Crystal; Symmetry; Functional; Remark; Result
CaAgBi; P63/mmc; r²SCAN+rVV10; -; compression modulus 46 GPa
Zn5Pt6Sc; No. 65; r2SCAN; -; "Sc 3d projected DOS at the Fermi level (states/eV per Sc atom) 0.44; Pt 5d projected DOS at the Fermi level (states/eV per Pt atom) 0.15; Zn 3d projected DOS at the Fermi level (states/eV per Zn atom) 0.009"
In4Rh5Y; No. 123; r2SCAN; elastically unstable; density ρ 10.3 g/cm^3
NbHfSb; No. 62; r2SCAN; -; "ε_2^inter(3 eV) 14; ε_2^inter(5 eV) 9.0"
GdPtGe; Pnma; r2SCAN; -; volume 19.8 Å³/atom
Er2PmTl3Se6; No. 12; r²SCAN+rVV10; -; volume 28.6 Å³/atom
ScTiSb; I4/mmm; r2SCAN; -; absolute value of the spin moment μ_S at the Ti site (SOC included) 1.08 μB
Pd7Y3; No. 12; r2SCAN; -; volume 18.0 Å³/atom
Na4Cu(P3O9)2·4H2O; P-1; r2SCAN; -; ΔE_f -1.92 eV atom⁻¹
LiAg2Cl4; Imma; r2SCAN; -; "occupation n_4d per Ag atom 9.7; band center ε_4d − E_VBM of occupied Ag states -2.53 eV; occupation n_3p per Cl atom 5.6; band center ε_3p − E_VBM of occupied Cl states -2.63 eV"
InTaF6; Fm-3m; r2SCAN; -; "occupation n_2p per F atom 5.5; band center ε_2p − E_VBM of occupied F states -4.18 eV"
La2MgO2Se2; P-4m2; r2SCAN; -; "elastic constant C11 147 GPa; elastic constant C12 34.3 GPa; elastic constant C13 42.1 GPa; elastic constant C33 94.8 GPa; elastic constant C44 31.6 GPa; elastic constant C66 39.4 GPa"
Co2OF3; No. 12; r²SCAN+U; -; ΔE_f -1.96 eV atom⁻¹
orthorhombic Ca2Si; -; r2SCAN; -; compression modulus 39 GPa
Zn4AuPd; No. 12; r2SCAN; -; "Pd-site V_zz 1.82 ×10²¹ V/m²; η_Q(Pd) 0.98; absolute value of the nuclear quadrupole coupling constant of palladium 29.0 MHz; highest pure quadrupole resonance frequency of palladium 7.72 MHz"
VTlCl6; No. 148; r²SCAN+rVV10; -; electron band mass 1.90 m0
Sm2Se3O9; No. 2; r2SCAN; -; "elastic constant C44 21.0 GPa; elastic constant C55 37.7 GPa; elastic constant C66 17.2 GPa; elastic constant C14 -7.0 GPa; elastic constant C15 14.2 GPa; elastic constant C16 2.3 GPa"
AlMg2La3; No. 123; r2SCAN; -; "shortest La–Al bond length 3.30 Å; shortest La–Mg bond length 3.43 Å"
InCuY4; No. 11; r2SCAN; -; "absorption cross section per unit volume of a small sphere in water from 400 to 700 nm 22 μm²/μm³; absorption cross section per unit volume of a small sphere in water from 700 to 1350 nm 5.9 μm²/μm³"
BiAu4Ag; No. 216; r2SCAN; -; "avg. Bader vol. (Ag) 19.2 Å3; avg. Bader vol. (Au) 19.6 Å3; avg. Bader vol. (Bi) 23.7 Å3"
CaGeO3; No. 15; HSE06; -; "computed minimum direct band gap 5.07 eV; computed band gap with SOC 4.96 eV"
InNaI4; No. 14; r²SCAN+rVV10; -; "n-type DOS effective mass 1.4 m0; N_C (300 K) 4e+19 cm^-3; energy offset of the second conduction band from the first 0.00 eV; m_h 2.4 m0; density-of-states mass m_d* for holes 3.1 m0; N_v at 300 K 1.3e+20 cm^-3"
Ru2MnV3; No. 123; r2SCAN; -; "wavelength at the reflectance minimum 740 nm; R at the reflectance dip 56 %"
YTiGe3; P63/mmc; r2SCAN; -; "unscreened Drude plasma energy 3.06 eV; ħω of the lowest plasmon 16.39 eV; total solar absorptance of an opaque surface 46 %; T_vis of a 10 nm film 20 %; width of the hyperbolic region 0.00 eV; average imaginary part of the interband relative permittivity (800–2500 nm) 30"